Simulation summary

* NaHS (space group R3m), (11-20) surface, 6.6 Å film: r²SCAN+D4 surface energy 0.3 J/m²
* Pt5Au (space group P4/mmm): DFT (r2SCAN) DOS near EF (about ±0.2 eV) 1.423 states/eV per atom
* ScZrGe (space group P4/nmm): HISS calculated band-gap energy 0.0 eV
* Ag2HgSnS2Se2 (space group P1): hybrid DFT (HSE06) unit-cell parameter a 5.878 Å, lattice parameter b 5.897 Å, c-axis lattice parameter 7.387 Å, density ρ 5.924 g/cm^3, ⟨dNN⟩ 2.508 Å, mean separation ⟨d⟩ between mercury and its 4 closest neighbors 2.642 Å
* AuHgS (space group C2/m), (001) surface plane, 12.9 Å film: hybrid DFT (HSE06) (remark: doubtful) workfunction 4.9 eV
* Lu2O3 (space group R-3c), (0001) surface plane, 9.8 Å film: HISS CBM depth below vacuum 0.9 eV; vs lab value: Lu2O3 (Ia-3): electron affinity 2 eV
* HfZr3O8 (space group I-42m), neutral Li at an interstitial site, 24-atom cell: hybrid DFT (HSE06) (remark: doubtful: a hybrid seldom loses a moment, so this one has probably kept a false state from its start) calculated width of the largest electronic gap close to EF 4.967 eV, calculated E_gap (HOMO-LUMO) 0.000 eV, cell spin magnetic moment 0.000 Bohr magnetons, largest atomic spin magnetic moment 0.000 Bohr magnetons
* Pb5S2Se2Te (space group Cm), neutral Se vacancy (site 2 of 2), 30-atom cell, from the pure elements: AM05 (remark: doubtful: it includes the strain energy of another functional's geometry) E_form 2.2 eV
* BaIrGa2 (space group P6_3/mmc), (10-10) surface plane, 7.4 Å film: hybrid DFT (HSE06) (remark: doubtful: it includes the strain energy of another functional's geometry) surface energy 0.9 J/m²
* paramontroseite VO2 (space group Pnma), Bi substituting for V, 1 in 8: TM DOS near EF (about ±0.4 eV) 0.387 states/eV per atom, spin polarisation in the vicinity of the Fermi level 89.86 %, cell spin magnetic moment 6 Bohr magnetons, largest atomic spin magnetic moment 1.140 Bohr magnetons
* Cs2AsP2 (space group C2/m): vdW-DF3-opt1 conduction-band effective mass 0.54 m0
* Ir5Ni (space group P4/mmm): DFT (r2SCAN) V/N 14 Å^3/atom